Calculated properties

compound & system & method & remark & result \\
\hline
calcium and molybdenum co-doped HfO2, monoclinic P21/c polymorph, 3.12% and 3.12% of cation sites respectively & stress-free, one quasi-random Hf30CaMoO64 cell & HSE06 hybrid DFT & - & mean static dielectric constant at fixed strain 17.9; lowest principal static dielectric constant at constant strain 14.7; intermediate principal value of the clamped static dielectric tensor 18.5; largest eigenvalue of the static dielectric tensor at fixed strain 20.4 \\
Hf0.5Zr0.5O2 (polar orthorhombic Pca2₁) doped with Eu on 12.5% of the cation sublattice and charge-balanced by vacancies on 3.12% of O sites & stress-free, one quasi-random Hf14Zr14Eu4O62 cell & r²SCAN+rVV10 & - & mean static dielectric constant at fixed strain 24.3; long-axis (a) static dielectric constant, strain-clamped 20.8; ε_22(0), electronic plus ionic, at fixed strain 24.4; static relative permittivity ε_r along the polar c-axis at constant strain 27.7 \\
tetragonal (P42/nmc) ZrO2:Ga with Ga at a cation-site fraction of 12.5% and compensating V_O at an O-site fraction of 3.12% & clamped to the polar phase's (111) plane at 0% biaxial strain, in its own lowest orientation, one quasi-random Zr28Ga4O62 cell & DFT (PBEsol) & the same calculation in r2SCAN+rVV10 missed its lab check; the tetragonal cell is distorted, and is tetragonal only on average & mean static dielectric constant at fixed strain 32.2; clamped static out-of-plane κ for a fourfold axis about 55° to the film normal 28.1; lowest principal static dielectric constant at constant strain 25.2; intermediate principal value of the clamped static dielectric tensor 33.4; largest eigenvalue of the static dielectric tensor at fixed strain 37.9 \\
monoclinic (P21/c) HfO2 with La on 3.12% and Y on 3.12% of cation sites and compensating vacancies on 1.56% of O sites & stress-free, one quasi-random Hf30LaYO63 cell & r2SCAN meta-GGA & - & mean static dielectric constant at fixed strain 18.1; lowest principal static dielectric constant at constant strain 15.3; intermediate principal value of the clamped static dielectric tensor 19.0; largest eigenvalue of the static dielectric tensor at fixed strain 20.1 \\
calcium and tantalum co-doped HfO2, monoclinic P21/c polymorph, 3.12% and 6.25% of cation sites respectively & stress-free, one quasi-random Hf29Ta2CaO64 cell & DFT (PBEsol) & - & mean static dielectric constant at fixed strain 18.8; lowest principal static dielectric constant at constant strain 15.2; intermediate principal value of the clamped static dielectric tensor 19.5; largest eigenvalue of the static dielectric tensor at fixed strain 21.6 \\
polar orthorhombic (Pca21) Hf0.5Zr0.5O2 with Se on 1.56% of the anion sites & stress-free, one quasi-random Hf16Zr16O63Se cell & DFT (PBEsol) & - & mean static dielectric constant at fixed strain 24.9; long-axis (a) static dielectric constant, strain-clamped 22.4; ε_22(0), electronic plus ionic, at fixed strain 27.2; static relative permittivity ε_r along the polar c-axis at constant strain 25.1 \\
monoclinic (P21/c) Hf0.25Zr0.75O2 with Si on 6.25% of the cation sites & stress-free, one quasi-random Zr23Hf7Si2O64 cell & r²SCAN+rVV10 & - & mean static dielectric constant at fixed strain 18.2; lowest principal static dielectric constant at constant strain 15.6; intermediate principal value of the clamped static dielectric tensor 18.6; largest eigenvalue of the static dielectric tensor at fixed strain 20.5 \\
calcium and molybdenum co-doped ZrO2, monoclinic P21/c polymorph, 6.25% and 6.25% of cation sites respectively & stress-free, one quasi-random Zr28Ca2Mo2O64 cell & r²SCAN+rVV10 & - & mean static dielectric constant at fixed strain 21.6; lowest principal static dielectric constant at constant strain 17.3; intermediate principal value of the clamped static dielectric tensor 23.3; largest eigenvalue of the static dielectric tensor at fixed strain 24.3 \\
tetragonal (P42/nmc) Hf0.5Zr0.5O2 with Al on 12.5% of the cation sites and Mo on 6.25% of the cation sites & stress-free, one quasi-random Hf13Zr13Al4Mo2O64 cell & DFT-LDA & the same calculation in r2SCAN+rVV10 missed its lab check; the tetragonal cell is distorted, and is tetragonal only on average & mean static dielectric constant at fixed strain 29.8; lowest principal static dielectric constant at constant strain 20.0; intermediate principal value of the clamped static dielectric tensor 31.4; largest eigenvalue of the static dielectric tensor at fixed strain 38.1 \\
SrZrO3 perovskite with 2 N on O sites and 1 oxygen vacancy per 8 f.u. & lowest arrangement found, stress-free, space group P1, pseudocubic axes a ≤ b ≤ c, single domain at 0 K and fixed strain & DFT-LDA & the same calculation in r2SCAN+rVV10 missed its lab check; the cell is polar, so this may be a frozen ferroelectric's response & avg. static dielectric constant κ 34.1; a-axis static dielectric constant 33.5; static relative permittivity along the b axis 34.1; static dielectric tensor component ε_cc 34.6 \\
tetragonal (P42/nmc) ZrO2 co-doped with 6.25 at.% Zn and 6.25 at.% W (cation basis) & stress-free, one quasi-random Zr28Zn2W2O64 cell & DFT-LDA & the same calculation in r2SCAN+rVV10 missed its lab check & mean static dielectric constant at fixed strain 44.8; lowest principal static dielectric constant at constant strain 20.8; intermediate principal value of the clamped static dielectric tensor 48.7; largest eigenvalue of the static dielectric tensor at fixed strain 65.0 \\